Calculations on neutral Va$_\text{Mn}$ in BaYMn$_2$O$_5$ [P4/mmm] (manganese chemical potential at its upper limit) with r2SCAN+U yield a formation energy of 2.76 eV.

Calculations on neutral Va$_\text{Co}$ in Zr$_5$CoPb$_3$ [P6$_3$/mcm] (cobalt chemical potential at its upper limit) with DFT (r2SCAN) yield a formation energy of 0.25 eV.

With DFT (r2SCAN), we obtain for neutral Va$_\text{Pd}$ in BaHo$_2$PdO$_5$ [P4/mbm] (palladium chemical potential at its upper limit) a formation energy of 3.12 eV.

Calculations on a neutral W vacancy in tetragonal WO3 [P4/ncc] (W-rich) with DFT (r2SCAN) yield a formation energy of 13.66 eV.

With r2SCAN+rVV10, we obtain for a neutral Se vacancy in beta-InSe [P63/mmc] (Se-rich) a formation energy of 2.64 eV.

Calculations on neutral Va$_\text{N}$ in Ba$_2$TaN$_3$ [C2/c] (Wyckoff site 8f, x = 0.19, y = 0.34, z = 0.37, N-rich chemical potential) with DFT (r2SCAN) yield a formation energy of 3.74 eV.

Calculations on neutral Va$_\text{Se}$ in CuHg$_2$AlSe$_4$ [I$\bar{4}$] (selenium chemical potential at its upper limit) with r2SCAN+rVV10 (remark: ends as Hg on Se's site beside a vacancy of Hg) yield a formation energy of 2.10 eV.

Calculations on neutral Va$_\text{C}$ in YCoC$_2$ [Amm2] (carbon chemical potential at its upper limit) with DFT (r2SCAN) yield a formation energy of 1.62 eV.

Calculations on a neutral Sb vacancy in In2SbAs [I-42d] (Sb-rich) with r2SCAN+rVV10 yield a formation energy of 2.59 eV.

Calculations on neutral Va$_\text{S}$ in CuInSeS [I2$_1$2$_1$2$_1$] (sulfur chemical potential at its upper limit) with DFT (r2SCAN) yield a formation energy of 2.30 eV.

With r2SCAN+U, we obtain for neutral Va$_\text{Y}$ in YCrTeO$_6$ [P$\bar{3}$1c] (yttrium chemical potential at its upper limit) a formation energy of 13.60 eV.

Calculations on neutral Va$_\text{Ba}$ in BaPd [Cmcm] (barium chemical potential at its upper limit) with DFT (r2SCAN) yield a formation energy of 2.82 eV.